Li2AuGa [F-43m], under an applied pressure of 15 GPa
functional: MS2
density of electronic states g(E) within roughly 0.2 eV on either side of the Fermi level: 0.258 states/eV per atom
average Fermi velocity: 11.32 10⁵ m/s

hcp Sn [P6_3/mmc]
functional: LAK
density of electronic states g(E) within roughly 0.2 eV on either side of the Fermi level: 0.518 states/eV per atom
average Fermi velocity: 12.38 10⁵ m/s
energy difference ΔE relative to the diamond-type (A4) structure: 445.2 meV/atom

Nb2Mo4IrPt [Pm], -1.6% axial strain in the [010] direction
functional: LDA
density of electronic states g(E) within roughly 0.2 eV on either side of the Fermi level: 1.105 states/eV per atom
strain energy per atom: 5.585 meV/atom
uniaxial stress (tension positive): -7.338 GPa

δ1-MoN
functional: r²SCAN
density of electronic states g(E) within roughly 0.2 eV on either side of the Fermi level: 0.536 states/eV per atom
average Fermi velocity: 6.409 10⁵ m/s